When the recoil ejection of Sr from the surface of bare tetragonal SrTiO3(001), TiO2-ended (kick along the outward normal to the Sr atom, which has 12 Sr-O bonds to the surface and lies 1.85 Å below the highest atom, 1.21 nm² cell at 0 K, one trajectory after a recoil of 21.69 eV) is calculated with r2SCAN molecular dynamics, the rise of the Sr (at 139.5 fs) is 6.55 Å, the rise of the Sr (at 160.5 fs) is 7.03 Å and the rise of the Sr (at 184.5 fs) is 7.54 Å.
When the As vacancy at the As core of the Lomer edge dislocation in cubic GaAs (space group F-43m) (Burgers vector 1/2⟨110⟩, line along ⟨110⟩, glide plane (001), core structure: 5/7 ring, one defect per 16.0 Å of line) is calculated with HSE06 on r2SCAN geometries (remark: the same calculation in r2SCAN missed its lab check in Si; includes the potential of a charged line, which depends on the cell; the crystal between the cell's cores is strongly sheared), the binding energy to the dislocation (positive if they attract, Fermi level 0.28 eV above the valence band) is 1.39 eV and the binding energy to the dislocation (positive if they attract, Fermi level 0.69 eV above the valence band) is 1.72 eV.
We ran ωB97X-D3(BJ) on the product complex (PC) for the ligand exchange InF3(g) + In(CH3)3(g) → In(CH3)F2(g) + In(CH3)2F(g) (singlet) and found that its In-F distance (bond that the reaction forms) is 2.19 Å and its In-F Mayer bond order (bond that the reaction forms) is 0.32.
We ran HISS on a nearest-neighbor C_O–Sn_Hf pair in monoclinic HfO2 (on the O site with 3 Hf neighbours at a mean 2.08 Å, net spin 0 μB at charge +2 and 1 μB at charge +1, in a metastable form at charge +1) (remark: it has rearranged away from the named sites; one charge is never the lowest (negative U)) and found that its mass-weighted displacement ΔQ between the charge states (+2/+1) is 4.11 amu^½ Å and its largest displacement of an atom between the charge states (+2/+1) is 0.40 Å.
When Mo on Ir's site at the 1/2⟨110⟩ 60° dislocation in cubic Ir (space group Fm-3m) (Burgers vector 1/2⟨110⟩, line along ⟨110⟩, glide plane (111), one defect per 8.1 Å of line) is calculated with DFT-PBEsol (remark: the same calculation in r2SCAN missed its lab check in other metals), the binding energy to the dislocation (positive if they attract) is 0.38 eV.
When the oxygen vacancy with an added hydrogen atom near the interface of amorphous Al2O3 deposited on β-Ga2O3(-201) (3.1 Å into the amorphous Al2O3 from interface 1) is calculated with DFT-HSE06 (remark: one site in one model; a lower structure may be missing; the passivant doesn't stay bonded at the defect; includes a wider rearrangement of the stack; its depth differs with its charge; not checked against measurements), the binding energy (positive if bound) relative to interstitial H 5.3 Å into the amorphous Al2O3 (Fermi level at the VBM of β-Ga2O3) is -0.97 eV and the binding energy (positive if bound) relative to interstitial H 5.3 Å into the amorphous Al2O3 (Fermi level at mid-gap of β-Ga2O3) is -0.97 eV.
When the point defect In_Nb in ferroelectric NbLiO3 (with the pure elements as reservoirs) is calculated with DFT-HSE06 (remark: a hybrid suits this metal reservoir poorly; not checked against measurements), the formation energy with Fermi level at valence band top (charge 0) is 8.43 eV.
When a nearest-neighbor Al_Ge–N_O pair in rutile GeO2 (space group P42/mnm) (charge +1, spin 1/2, about C1 symmetry, nucleus: N with 1 O at 1.42 Å, 1 Al at 1.89 Å and 1 Ge at 1.94 Å, part of the defect and with the most spin) is calculated with PBEsol on HSE06 geometries (remark: this charge is never the stable one), the isotropic ¹⁴N hyperfine coupling a is 24.5 MHz, the axial ¹⁴N hyperfine coupling b (A∥ = a + 2b) is 36.7 MHz, the quadrupole coupling eQVzz/h of ¹⁴N is -5.78 MHz and the net spin on the atom (in its Voronoi cell) is 0.689 electrons.
We ran HSE06 ΔSCF on r2SCAN+rVV10 geometries on a C atom (bonded to O and 2 Co, and to N of the surface) of intact adsorbed dicobalt hexacarbonyl tert-butylacetylene on pristine (0001) facet of β-phase Si3N4 (coverage 0.67 per nm²) (remark: not checked against measurements; the surface is metastable, as it has a lower form; partly dissociated, with a bond stretched by over 18%; at best metastable, as a reacted form is lower; a bond of the surface opens; less sure, as electrons probably drifted into a level that the hole pulls down) and found that its core-level C 1s binding-energy shift (relative to C bonded to O and Co in gaseous CCTBA, a mean over 6 such atoms) is -1.39 eV.
We ran rev-vdW-DF2 on r2SCAN+rVV10 geometries on one NO molecule on suspended single-layer hexagonal BN with a 10-atom vacancy of two fused hexagonal rings, each of the 8 rim atoms bearing one H (the relaxed defect's two sides differ, and one is called the upper) (remark: r2SCAN+rVV10 missed its lab check on the few such cases measured; partly strain, at r2SCAN+rVV10's lattice constant) and found that its energy relative to the free gas (at the transition state for passing through) is 0.034 eV and its barrier to pass through the sheet from its deepest physisorption well is 0.181 eV.
We ran PBEsol (partly with r2SCAN force constants) + T-matrix and Boltzmann transport on the point defect Cu_i in cubic C (space group Fd-3m) (charge -2, 1 unpaired electron, no free-carrier scattering, 1e20 defects/cm³) (remark: the same calculation in r2SCAN missed its lab check on dopants that give free carriers; leaves out scattering by the defect's spin or reorientation; from a small supercell, whose images affect the defect strongly) and found that its lattice thermal conductivity at 300 K (with only the defect's force-constant change, as if it had no mass) is 503 W/(m K).
When Co(tmeda)(C2H4)Cl adsorbed on Co(0001) (tmeda: tetramethylethylenediamine) is calculated with rev-vdW-DF2 (remark: a bond is so stretched that an adsorbate may be little more than its pieces; some starts fell apart, so it may be short-lived), the shortest bond from adsorbate Co to surface Co is 2.25 Å, the shortest bond from adsorbate C to surface Co is 2.07 Å, the shortest bond from adsorbate Cl to surface Co is 2.35 Å, the Co-C bond length within the adsorbate is 2.07 Å, the longest C-C bond length within the adsorbate is 1.53 Å and the longest C-N bond length within the adsorbate is 1.49 Å.
When oxygen interstitial in melt-quenched amorphous InGaZnO4 (3 K/ps) (mean over sites) is calculated with HSE06 (relaxed in HSE06) (remark: a learned potential made the glass; not checked against measurements; it may sooner change its charge at most sites; a lower hop is often missed), the lowest single-hop barrier (charge 0, the O-O bond passes to another pair of O) is 1.33 eV.
When MoBr4 on H-precovered Mo(110) (10.7 H/nm²) (1.12 nm² cell) is calculated with rev-vdW-DF2 (remark: it may split as it lands), the shortest bond from adsorbate Mo to surface Mo is 2.56 Å, the shortest bond from adsorbate Br to surface Mo is 2.74 Å and the longest Mo-Br bond length within the adsorbate is 2.83 Å.
We ran DFT (LDA) on the AbA/CaC/BcB/CaC/AbA/BcB stacking of 6-layer WS2 (sites lettered from the bottom, anions in capitals) (remark: not checked against measurements) and found that its lattice constant (fixed at the lone layer's) is 3.131 Å, its electrostatic potential step (vacuum above minus below) is -78.6 mV and its out-of-plane 2D polarization (positive upward) is -0.696 pC/m.
We ran DFT-HSE06 on interstitial Zn near the amorphous-SiO2-on-amorphous-InGaZnO4 interface (model 2) (0.7 Å into the amorphous SiO2 from interface 1, bonded to 4 O at charge +2, bonded to 4 O at charge 0, Fermi level at the VBM of amorphous InGaZnO4, against hcp Zn) (remark: one site in one model; includes a wider rearrangement of the stack; a hybrid's energy for a metal is a doubtful reference; not checked against measurements) and found that its formation energy (charge 0) is -0.14 eV.
When SiH3SiH2 on the Co/Si-terminated (100) facet of CoSi after preadsorption of 1.9 Cp rings per nm² (1.56 nm² cell) is calculated with rev-vdW-DF2 (remark: this method missed its lab check on clean surfaces), the formation energy (against SiH4(g) and H2(g)) is -2.44 eV.
When gaseous In(CH3CH2O)Cl2 is calculated with ωB97X-D3(BJ), the dipole moment is 1.97 D.
We ran HISS on V_As near the HfO2/GaAs(001) interface (Ga-terminated GaAs) (4.7 Å into the GaAs from interface 1, the upper cation-terminated (001) face of GaAs against HfO2, at a site bonded to 4 Ga, Fermi level at the VBM of GaAs, against grey As) (remark: one site in one model; the defect moves or rebonds away from this site; not converged with the cell's size; not checked against measurements) and found that its formation energy (charge -2) is 6.65 eV.
We ran r2SCAN+rVV10 on rescaled r2SCAN geometries on Cl trapped at a vacancy of N in hexagonal AlTi2N (space group P63/mmc) (Cl next to 6 Ti, including the vacancy's formation, Cl taken from Cl2 gas, removed N referred to the pure element) (remark: not checked against measurements) and found that its solution energy (without zero-point energy) is 4.43 eV and its solution energy (with zero-point energy from r2SCAN) is 4.49 eV.
When interstitial H in amorphous In-Ga-Zn-O with an In:Ga:Zn atomic ratio of 5:1:6 (162-atom sample no. 6) is calculated with DD-PBE0 + transition-state theory with r2SCAN prefactors (remark: a learned potential made the glass; the activation energy is too high, to judge by measurements), the activation energy of the defect's diffusivity (charge +1, 100 to 400 °C) is 0.85 eV and the log10 of the diffusivity's Arrhenius prefactor in cm²/s (charge +1, 100 to 400 °C) is -2.3.
We ran PBEsol + harmonic transition-state theory on rescaled r2SCAN geometries and vibrations on interstitial Cl (Cl_i) diffusion in hexagonal MoP (space group P-6m2) (on the way Cl takes a site of P and pushes that atom out, in the fastest direction, along [001]) (remark: not checked against measurements; the small cell strains the saddle, raising its energy; one saddle of the network is mostly a move of host atoms, with an assumed prefactor; most of the impurity would be trapped at vacancies, so a measured diffusivity would be lower; reaching this path from the most stable site may cost more) and found that its log10 of the diffusivity in m²/s (100 °C) is -39.8, its log10 of the diffusivity in m²/s (400 °C) is -24.5, its log10 of the diffusivity in m²/s (800 °C) is -17.4, its activation energy of diffusion (Arrhenius slope at 400 °C) is 2.55 eV and its log10 of the diffusion prefactor D0 in m²/s (400 °C) is -5.5.
We ran DFT-HSE06 on an In dangling bond (backed by two P and one O) with Si in place of the In near the interface of Al2O3 on In-terminated InP(001) (0.3 Å into the InP from interface 2, the lower cation-terminated (001) face of InP against Al2O3) (remark: one site in one model; the defect moves or rebonds away from this site) and found that its net spin moment (charge state +1) is 1 μB, its length of the Si atom's shortest bond, to O (charge state +1) is 1.643 Å, its intrinsic atomic orbital (IAO) charge of the Si atom (charge state +1) is 0.98 e and its largest Hirshfeld spin of one atom, on Si (charge state +1) is 0.44 μB.
When Se on Si's site next to interstitial O in diamond cubic Si (space group Fd-3m) (charge +1, spin 1/2, about Cs symmetry, nucleus: Si with 1 O at 1.60 Å, 2 Si at 2.32 Å and 1 Se at 2.44 Å, 4.09 Å from the atom with the most spin) is calculated with DD-PBE0 on HSE06 geometries (remark: probably depends on the cell's size; the isotropic part lacks core polarization), the isotropic ²⁹Si hyperfine coupling a is -13.4 MHz and the axial ²⁹Si hyperfine coupling b (A∥ = a + 2b) is -5.80 MHz.